isolated neutral Pt–Au diatomic system, lowest electronic state found, relative to the separate atoms / scalar-relativistic CCSD(T) (remark: not checked against measurements; lacks spin-orbit coupling, which matters here) / pair interaction energy at an interatomic distance of 1.2 Å 140.3 eV / pair interaction energy at an interatomic distance of 1.3 Å 90.40 eV / pair interaction energy at an interatomic distance of 1.4 Å 57.57 eV / pair interaction energy at an interatomic distance of 1.5 Å 36.18 eV / pair interaction energy at an interatomic distance of 1.6 Å 22.28 eV / pair interaction energy at an interatomic distance of 1.8 Å 7.208 eV
amorphous AlF3 model, reaction Al* + 3 F* + SiCl4(g) → Al vacancy + AlF2Cl(g) + SiFCl3(g) at a top Al atom (originally bonded to 5 F), 1.39 nm² cell / RPBE//r²SCAN+rVV10 (remark: r2SCAN+rVV10 missed its lab check on which materials etch; one site of one small amorphous model) / ΔE_rxn per atom removed (overall reaction) 2.16 eV